Calculated properties

Crystal & Space group & Theory & Remark & Magnetic moment per atom [Bohr magnetons per atom] \\
\hline
B2 InRh & - & DFT (PBEsol) & - & 0.0 \\
ThSiC$_{2}$ & Pbca, #61 & DFT (r2SCAN) & - & 0.0 \\
AuScGe & F$\bar{4}$3m, #216 & DFT (r2SCAN) & - & 0.0 \\
In$_{2}$AgKS$_{4}$ & I$\bar{4}$2m, #121 & DFT (PBEsol) & - & 0.0 \\
Cr3Ru2HgGe & P4/nmm & DFT (r2SCAN) & the magnetic order is undecided & 0.2 \\
Zr4Nb4Si8Sb4Se3S & P4mm & DFT (r2SCAN) & - & 0.0 \\
ZnMgSbN$_{3}$ & Cmc2$_{1}$, #36 & r2SCAN+rVV10 & - & 0.0 \\
V$_{18}$Te$_{17}$ & P$\bar{6}$m2, #187 & r2SCAN+rVV10 & - & 0.0 \\
GeWO$_{4}$ & Cc, #9 & DFT (r2SCAN) & - & 0.0 \\
PbCeTh2O8 & P4/mmm & DFT (r2SCAN) & - & 0.0 \\
ZnCd$_{5}$O$_{6}$ & C2/m, #12 & DFT (r2SCAN) & - & 0.0 \\
V$_{12}$O$_{13}$ & R$\bar{3}$, #148 & DFT (r2SCAN) & - & 0.0 \\
KBa2AsO & Pnma & r2SCAN+rVV10 & - & 0.0 \\
Nb$_{5}$TaK$_{6}$O$_{18}$ & Pm, #6 & DFT (r2SCAN) & - & 0.0 \\
La$_{2}$SbN & P2$_{1}$/m, #11 & DFT (r2SCAN) & - & 0.0 \\
TcB3O8 & P2_12_12_1 & r2SCAN+rVV10 & - & 0.0 \\